Calculated properties

Q: What does r²SCAN give for SrPb2Sn3Se9 in C2, No. 5 (remark: doubtful: it includes the strain energy of another functional's geometry)?
A: The ΔH_mix relative to PbSnSe3 (Amm2) and SrSnSe3 (Amm2) is -1.560 meV/atom.

Task: estimate the PBEsol result for Sr2PbSn3Se9 in C2, No. 5.
Answer: ΔH_mix relative to PbSnSe3 (Amm2) and SrSnSe3 (Amm2) 1.032 meV/atom